pristine Cu(110), reaction Ru(tmm)(CO)3 → Ru(tmm)(CO)2* + CO* (Ru(tmm)(CO)3 = tricarbonyl(trimethylenemethane)ruthenium) at a full inhibitor layer of aniline (bound by aniline → C6H6N* + ½ H2; 3.7 per nm²), surface cell area 1.08 nm² by rev-vdW-DF2//r2SCAN+rVV10 (remark: not checked against measurements) → reaction energy (from the separated reactants to the adsorbed products) 0.14 eV
bare TiN(100), reaction [C3H7O]* + MoO2Cl2 → Cl* + [C3H7O]MoO2Cl at a full inhibitor layer of isopropanol (bound by iPrOH → C3H7O* + ½ H2; 5.0 per nm²), 1.78 nm² cell by rev-vdW-DF2//r2SCAN+rVV10 (remark: not checked against measurements; in the adsorbed product the ligand only bridges to the surface) → reaction energy (from the separated reactants to the adsorbed products) 0.42 eV
a-HfO₂ (6.7 OH/nm²), reaction MoOCl4 → MoOCl3* + Cl*, surface cell area 1.19 nm² by ωB97M-V//r2SCAN+rVV10 (remark: not checked against measurements; one patch of a glass that a learned potential made; other bonds change too) → reaction energy (from the separated reactants to the adsorbed products, with the surface annealed) -2.45 eV
dried a-SiO₂ with strained, exposed Si sites and 1.4 free OH/nm², reaction O-H* + Hf(NMe2)4 → O-Hf(NMe2)3* + HNMe2 (Hf(NMe2)4 = tetrakis(dimethylamido)hafnium) at a full inhibitor layer of aniline (bound by aniline → C6H6N* + H*; 1.4 per nm²), surface cell area 1.45 nm² by r2SCAN+rVV10 (remark: not checked against measurements; one patch of a glass that a learned potential made; the slab has a lower form) → reaction energy (from the separated reactants to the adsorbed products) -1.73 eV, reaction energy (from the separated reactants to the separated products) -1.53 eV